| compound | space group | case | functional | remark | result |
|---|---|---|---|---|---|
| Ho-doped monoclinic Hf0.5Zr0.5O2 (P21/c) with Ho on 6.25% of cation sites and charge-compensating vacancies on 1.56% of O sites | - | unstressed, disorder represented by a single Hf15Zr15Ho2O63 quasirandom cell | r²SCAN | not checked against measurements | energy referenced to the polar Pca21 structure -46.5 meV per formula unit |
| reaction SiH3N(CH3)2* → N(CH3)2* + SiH3* on Ni-terminated δ-Ni2Si(100) (axes b < a < c) precovered with 22.9 Ni per nm² | - | 1.05 nm² of surface per periodic cell | optB88-vdW//rev-vdW-DF2 | the same calculation in rev-vdW-DF2 missed its lab check on clean surfaces' barriers | transition-state energy relative to the gas-phase reactant -0.73 eV; TS energy shift, covered minus clean surface, gas-referenced 0.54 eV |
| AlAs | F-43m | pulled along [100] under a steady isostatic pressure of 4 GPa, otherwise free to deform, stress and strain zeroed after pressurization | r²SCAN | - | volumetric strain at a tensile strain of 1% 0.3 %; volumetric strain at a tensile strain of 2.5% 0.8 %; volumetric strain at a tensile strain of 5% 1.5 %; volumetric strain at a tensile strain of 7.5% 2.5 %; volumetric strain at a tensile strain of 10% 3.4 %; volumetric strain at a tensile strain of 12.5% 4.5 % |
| surface reaction cyclo[CH2CH2CH2CH2CH2CH2CH2CH2](ads) → cyclo[CH2CH2CH2CH2CH2CH2CH2CH](ads) + H(ads) on Ir(100) | - | - | optB88-vdW//rev-vdW-DF2 | not checked against measurements | reaction energy E_rxn, non-interacting separate adsorbates -0.22 eV |
| β-Si3N4(10-10) with 4.5 NH2 and 4.5 NH per nm² | - | band of the symmetric N-H stretch of hydrogen-bonded NH2 bonded to Si (6 modes per cell) at the reacting site before the step N-H* + HfCl4 → N-HfCl3* + HCl, 1.3 nm² cell | rev-vdW-DF2 | such values missed their lab check in r2SCAN+rVV10 | harmonic vibrational frequency (intensity-weighted average) 3301 cm^-1 |
| 4H-SiC | P63mc | B on C's site next to Si on C's site, 4H polytype, charge -1, on the C site with 4 Si at 1.89 Å, atom: B with 4 Si at 1.89 to 1.91 Å, part of the defect | r2SCAN ΔSCF | such values missed their lab check, which had only other elements | B 1s XPS chemical shift vs. B on the Si site (q = -1) -3.92 eV; initial-state B 1s binding-energy shift with respect to the B_Si defect with charge -1 -3.64 eV; final-state screening term in ΔE_B(B 1s) relative to B_Si(q = -1) -0.28 eV |
| the aqueous cleavage of the Ge-Ge bond of Ge(GeH3)(OH)2-GeH3 (a cluster model of germanium) by HF | - | no further explicit waters, etchant at 1 mol/L, an alternative to the lowest path found, dissociative path | r2SCAN-D4/SMD//B3LYP-D4 | this method missed its lab check; ωB97M-V's barriers for Ge and SiGe are far above those from measured etch rates | ΔG‡ at 25 °C (maximum rise in G from the reactants or any prior minimum) 174.0 kJ/mol |
| InGaZnO4 (amorphous) | - | O atom (bonded to 1 In, 1 Ga and 1 Zn; 3.29 Å from the defect) at an O vacancy holding one H (charge -1; as H on metal; the missing O was bonded to 3 In; nearest metals In at 1.7 Å, In at 1.8 Å, In at 2.2 Å, Zn at 3.1 Å and In at 3.2 Å) | r²SCAN | such values missed their lab check; a learned potential made the glass; it may ionize in a larger cell; metals trap two of the electrons, and in HSE06 such forms are almost never as stable as charge +1 | ¹⁷O C_Q 4.29 MHz; quadrupole asymmetry parameter η 0.29 |
| aqueous [RhCl(OH)(H2O)4]⁺ | - | octahedral, singlet | B3LYP-D4/C-PCM with no outer waters | - | d(Rh–Cl) 2.319 Å; Rh–O(hydroxide) bond distance 1.967 Å; shortest Rh–OH2 bond length 2.056 Å; longest Rh–OH2 bond length 2.139 Å |
| a-SiO2 (4.1 F/nm²) | - | etch step (*O)SiF3 + H2O(g) → *OH + SiF3(OH)(g) (H2O breaking the last Si-O back bond; once the site has reacted with 2 HF), initial d(Si-F) = 1.56, 1.57, 1.57 Å and d(Si-O) = 1.60 Å at the reacting Si, 1.60 Å bond broken, cell area 1.45 nm² | transition-state theory on rev-vdW-DF2//r2SCAN+rVV10 | r2SCAN+rVV10 missed its lab check on barriers; one patch of a glass that a learned potential made; one site of one small amorphous model; the surface is metastable, as it has a lower form | log10 of the reaction rate per free site in s⁻¹ from the gas phase at 1 Torr and 25 °C -7.4; log10 of the reaction rate per free site in s⁻¹ from the gas phase at 1 Torr and 250 °C -3.5; log10 of the reaction rate per free site in s⁻¹ from the gas phase at 1 Torr and 600 °C -1.4; log₁₀ of the surface reaction rate constant k (s⁻¹) from the adsorbed state at 25 °C -5.8; log₁₀ of the surface reaction rate constant k (s⁻¹) from the adsorbed state at 250 °C 1.6; log₁₀ of the surface reaction rate constant k (s⁻¹) from the adsorbed state at 600 °C 5.5 |
| AlSb | F-43m | Na on Al's site, charge -2 | PBEsol | rough, as an atom is too loosely held to be harmonic | on-site force constant of Na along the softest direction 3.7 eV/Å²; middle eigenvalue of the on-site force-constant matrix of Na 3.9 eV/Å²; on-site force constant of Na along the stiffest direction 4.0 eV/Å² |
| the gas-phase dissociative ionization e⁻ + MnCp(CO)(N2) → MnCp(CO) + N2⁺ + 2 e⁻ | - | - | r2SCAN-D4//ωB97X-D3(BJ) | not checked against measurements; a ground state's spin is unsure | thermochemical threshold at 0 K 16.33 eV |
| AlN(10-10) (clean surface) | - | Si atom (in H7NSi3; bonded to 2 H and N, and to N of the surface; one of 2 alike) of reacted trisilylamine (split into H7NSi3 (on N) and 2 × H (on Al)), coverage = 1.08/nm2 | PBEsol ΔSCF on r2SCAN+rVV10 geometries | not checked against measurements; other products may be lower | Si 2p3/2 photoelectron binding-energy shift ΔE_b, taking Si bonded to 3 H and N in gaseous SiH3(NSi2H6) as zero -0.63 eV |
| Zr-substituted wurtzite AlN (cation-site fraction 6.25%) with compensating cation vacancies (cation-site fraction 2.08%) | - | (0001)-oriented film at -3% epitaxial strain, biaxial, one Al44Zr3N48 special quasirandom structure, uniform switching through the hexagonal layered (h-BN-type) phase | PBEsol | the same calculation in r2SCAN+rVV10 missed its lab check; real films switch at far lower fields | ideal coercive field from the steepest point of the switching energy profile, forward 40.5 MV/cm; homogeneous-switching coercive field from the path's steepest slope, backward 40.4 MV/cm |
| Al8SbAs7 | F-43m | interstitial Ni, an ordered alloy | r2SCAN with HSE06 band edges | a lower state may be missing; less sure for a partly filled d or f shell | (+1/0) defect level above the top of the valence band 0.49 eV; (+1/0) defect level below the bottom of the conduction band 1.16 eV |
| a shorted capacitor of tetragonal (P4mm) BaTiO3 (001) between Pt(001) electrodes | - | 17 cation planes thick, ending in BaO, fcc Pt strained to fit the film, abrupt single-domain model, with Pb in place of all the outermost cations at its top interface | LDA on r2SCAN+rVV10 geometries | not checked against measurements | ΔΦ_Bn (mean of top and bottom interfaces, up minus down polarization) -0.33 eV; ΔE (P_up state minus P_down state) 0.27 J m⁻² |